Computed values

| crystal | case | theory | remark | result |
|---|---|---|---|---|
| an isolated pair of neutral Mo and Pd atoms | lowest electronic state found, relative to the separate atoms | scalar-relativistic PBE0 | not checked against measurements | interaction energy at a separation of 2.2 Å -0.891 eV |
| neutral Ca atom interacting with a neutral Re atom in vacuum | zero of energy at infinitely separated atoms, lowest electronic state obtained | scalar-relativistic PBE0 | not checked against measurements; lacks spin-orbit coupling, which matters here | interaction energy at a separation of 1 Å 139.3 eV; interaction energy at a separation of 1.1 Å 87.79 eV; interaction energy at a separation of 1.2 Å 56.05 eV; interaction energy at a separation of 1.3 Å 35.49 eV; interaction energy at a separation of 1.4 Å 22.11 eV; interaction energy at a separation of 1.5 Å 13.64 eV |
| neutral Y atom interacting with a neutral Hf atom in vacuum | zero of energy at infinitely separated atoms, lowest electronic state obtained | scalar-relativistic r2SCAN | not checked against measurements; lacks spin-orbit coupling, which matters here | interaction energy at a separation of 1.8 Å 4.954 eV; interaction energy at a separation of 2 Å 0.775 eV; interaction energy at a separation of 2.2 Å -0.897 eV; interaction energy at a separation of 2.4 Å -1.419 eV |
| an isolated pair of neutral Sb and I atoms | lowest electronic state found, relative to the separate atoms | scalar-relativistic CCSD(T) | not checked against measurements | interaction energy at a separation of 2.4 Å -1.488 eV |
| neutral Se atom interacting with a neutral In atom in vacuum | zero of energy at infinitely separated atoms, lowest electronic state obtained | scalar-relativistic Hartree-Fock | not checked against measurements; the basis may hold a barely bound electron too tightly | interaction energy at a separation of 0.4 Å 4815.0 eV |
| neutral Na atom interacting with a neutral Cs atom in vacuum | zero of energy at infinitely separated atoms, lowest electronic state obtained | scalar-relativistic MP2 | not checked against measurements | interaction energy at a separation of 2 Å 4.237 eV; interaction energy at a separation of 2.2 Å 2.310 eV; interaction energy at a separation of 2.4 Å 1.256 eV; interaction energy at a separation of 2.6 Å 0.630 eV; interaction energy at a separation of 2.8 Å 0.223 eV; interaction energy at a separation of 3 Å -0.052 eV |
| an isolated pair of neutral Cr and Mo atoms | lowest electronic state found, relative to the separate atoms | scalar-relativistic ωB97M-V | not checked against measurements | interaction energy at a separation of 2 Å -0.859 eV |
| an isolated pair of neutral Cl and Hf atoms | lowest electronic state found, relative to the separate atoms | scalar-relativistic ωB97M-V | not checked against measurements; lacks spin-orbit coupling, which matters here | interaction energy at a separation of 1 Å 130.5 eV; interaction energy at a separation of 1.1 Å 84.65 eV; interaction energy at a separation of 1.2 Å 55.60 eV; interaction energy at a separation of 1.3 Å 35.33 eV; interaction energy at a separation of 1.4 Å 21.83 eV; interaction energy at a separation of 1.5 Å 12.63 eV |
| neutral Si atom interacting with a neutral As atom in vacuum | zero of energy at infinitely separated atoms, lowest electronic state obtained | scalar-relativistic MP2 | not checked against measurements | interaction energy at a separation of 0.5 Å 929.1 eV; interaction energy at a separation of 0.6 Å 530.8 eV; interaction energy at a separation of 0.7 Å 302.9 eV; interaction energy at a separation of 0.8 Å 181.1 eV; interaction energy at a separation of 0.9 Å 113.9 eV; interaction energy at a separation of 1 Å 74.31 eV |
| neutral O atom interacting with a neutral Kr atom in vacuum | zero of energy at infinitely separated atoms, lowest electronic state obtained | scalar-relativistic CCSD(T) | not checked against measurements | interaction energy at a separation of 0.45 Å 825.8 eV; interaction energy at a separation of 0.5 Å 613.1 eV; interaction energy at a separation of 0.6 Å 358.1 eV; interaction energy at a separation of 0.7 Å 215.1 eV; interaction energy at a separation of 0.8 Å 127.2 eV; interaction energy at a separation of 0.9 Å 74.12 eV |
| neutral K atom interacting with a neutral Cr atom in vacuum | zero of energy at infinitely separated atoms, lowest electronic state obtained | scalar-relativistic ωB97M-V | not checked against measurements | interaction energy at a separation of 1.8 Å 3.619 eV; interaction energy at a separation of 2 Å 1.670 eV; interaction energy at a separation of 2.2 Å 0.586 eV; interaction energy at a separation of 2.4 Å -0.077 eV; interaction energy at a separation of 2.6 Å -0.490 eV; interaction energy at a separation of 2.8 Å -0.730 eV |
| neutral He atom interacting with a neutral O atom in vacuum | zero of energy at infinitely separated atoms, lowest electronic state obtained | scalar-relativistic r2SCAN | not checked against measurements | interaction energy at a separation of 0.25 Å 274.7 eV; interaction energy at a separation of 0.3 Å 178.2 eV; interaction energy at a separation of 0.35 Å 117.8 eV; interaction energy at a separation of 0.4 Å 78.89 eV; interaction energy at a separation of 0.45 Å 53.37 eV; interaction energy at a separation of 0.5 Å 36.42 eV |
| neutral Ne atom interacting with a neutral As atom in vacuum | zero of energy at infinitely separated atoms, lowest electronic state obtained | scalar-relativistic r2SCAN | not checked against measurements | interaction energy at a separation of 0.15 Å 10970.1 eV; interaction energy at a separation of 0.2 Å 6330.3 eV; interaction energy at a separation of 0.25 Å 4050.9 eV; interaction energy at a separation of 0.3 Å 2662.2 eV; interaction energy at a separation of 0.35 Å 1805.1 eV; interaction energy at a separation of 0.4 Å 1262.9 eV |
| neutral In atom interacting with a neutral Cs atom in vacuum | zero of energy at infinitely separated atoms, lowest electronic state obtained | scalar-relativistic MP2 | not checked against measurements | interaction energy at a separation of 1.6 Å 32.21 eV; interaction energy at a separation of 1.8 Å 16.56 eV; interaction energy at a separation of 2 Å 8.582 eV; interaction energy at a separation of 2.2 Å 4.383 eV; interaction energy at a separation of 2.4 Å 2.104 eV; interaction energy at a separation of 2.6 Å 0.850 eV |
| neutral Cu atom interacting with a neutral Ga atom in vacuum | zero of energy at infinitely separated atoms, lowest electronic state obtained | scalar-relativistic Hartree-Fock | not checked against measurements | interaction energy at a separation of 0.25 Å 9297.3 eV; interaction energy at a separation of 0.3 Å 6070.9 eV; interaction energy at a separation of 0.35 Å 4102.7 eV; interaction energy at a separation of 0.4 Å 2756.9 eV; interaction energy at a separation of 0.45 Å 1914.1 eV; interaction energy at a separation of 0.5 Å 1375.6 eV |
| neutral Si atom interacting with a neutral Os atom in vacuum | zero of energy at infinitely separated atoms, lowest electronic state obtained | scalar-relativistic PBE0 | not checked against measurements; lacks spin-orbit coupling, which matters here | interaction energy at a separation of 0.9 Å 186.2 eV; interaction energy at a separation of 1 Å 115.2 eV; interaction energy at a separation of 1.1 Å 71.50 eV; interaction energy at a separation of 1.2 Å 44.39 eV; interaction energy at a separation of 1.3 Å 27.37 eV; interaction energy at a separation of 1.4 Å 15.75 eV |